First-principles data

HSE gives a strontium–sulfur defect pair (SrHf–SO) in m-hafnia (charge +1, spin 1/2, on the O site with 3 Hf at a mean 2.08 Å, about C1 symmetry, nucleus: Hf with 6 O at 2.02 to 2.21 Å and 1 S at 2.49 Å, 2.49 Å from the atom with the most spin) (remark: this charge is never the stable one) a net spin on the atom (in its Voronoi cell) of 0.001 electrons and a net d spin on the atom (in its PAW sphere) of -0.002 electrons.
PBEsol on HSE06 geometries predicts that a scandium–boron defect pair (ScSi–BSi) in 4H-silicon carbide (4H polytype, charge -1, spin 1/2, on the hexagonal site of Si and the quasi-cubic site of Si, about Cs symmetry, nucleus: Si with 4 C at 1.87 to 1.89 Å, 4.53 Å from the atom with the most spin, mean of 2 alike) has a net spin on the atom (in its Voronoi cell) of 0.010 electrons.